{"compound": "a-Al2O3 with an OH site density of 7.2 sites/nm²", "system": "WCl5 adsorbed on a full inhibitor layer of (dimethylamino)trimethylsilane (bound by SiMe3(NMe2) + H* → SiC3H9* + C2H7N; 2.7 per nm²), surface cell area 1.11 nm²", "method": "r2SCAN+rVV10", "remark": "one patch of a glass that a learned potential made; the slab has a lower form", "d_min(Cl_molecule–H_surface) [angstrom]": 2.43, "precursor W height relative to the top of the undisturbed layer (highest heavy atom) [angstrom]": 0.5, "net QTAIM (Bader) charge of the adsorbed species [e]": -0.01}
{"compound": "amorphous Si3N4 surface with 4.3 NH2 nm⁻² and 4.3 NH nm⁻²", "system": "MoCl5 adsorbed on a full inhibitor layer of acetic acid (bound by AcOH + NH2* → C2H3O2* + NH3; 4.3 per nm²), less one molecule per cell,, surface cell area 1.16 nm²", "method": "r2SCAN+rVV10", "remark": "one patch of a glass that a learned potential made; the slab has a lower form", "d_min(Cl_molecule–H_surface) [angstrom]": 2.49, "d_min(Mo_molecule–O_inhibitor) [angstrom]": 2.12, "precursor Mo height relative to the top of the undisturbed layer (highest heavy atom) [angstrom]": 0.5, "net QTAIM (Bader) charge of the adsorbed species [e]": -0.15}
{"compound": "a-SiO2 with an OH site density of 4.1 sites/nm²", "system": "HfCl4 adsorbed on a full inhibitor layer of benzotriazole (bound by benzotriazole + OH* → C6H4N3* + H2O; 2.1 per nm²), less one molecule per cell,, surface cell area 1.45 nm²", "method": "r2SCAN+rVV10", "remark": "one patch of a glass that a learned potential made; the reference layer relaxed to a lower form; the slab has a lower form", "d_min(Cl_molecule–H_surface) [angstrom]": 2.26, "d_min(Hf_molecule–N_inhibitor) [angstrom]": 2.56, "d_min(Hf_molecule–O_surface) [angstrom]": 2.27, "precursor Hf height relative to the top of the undisturbed layer (highest heavy atom) [angstrom]": -0.3, "net QTAIM (Bader) charge of the adsorbed species [e]": -0.07}
{"compound": "a-Ta2O5 with an OH site density of 4.7 sites/nm²", "system": "MoCl5 adsorbed on a full inhibitor layer of aniline (bound by aniline + OH* → C6H6N* + H2O; 3.9 per nm²), less one molecule per cell,, surface cell area 1.27 nm²", "method": "r2SCAN+rVV10", "remark": "one patch of a glass that a learned potential made; the adsorbed precursor is ionized, so this holds only at about one per cell; the slab has a lower form", "d_min(Cl_molecule–H_surface) [angstrom]": 1.96, "precursor Mo height relative to the top of the undisturbed layer (highest heavy atom) [angstrom]": 1.1, "net QTAIM (Bader) charge of the adsorbed species [e]": -0.67}
{"compound": "a-HfO2 with an OH site density of 6.7 sites/nm²", "system": "dichlorobis(cyclopentadienyl)hafnium adsorbed, surface cell area 1.19 nm²", "method": "r2SCAN+rVV10", "remark": "one patch of a glass that a learned potential made", "d_min(Cl_molecule–H_surface) [angstrom]": 2.49, "net QTAIM (Bader) charge of the adsorbed species [e]": 0.00}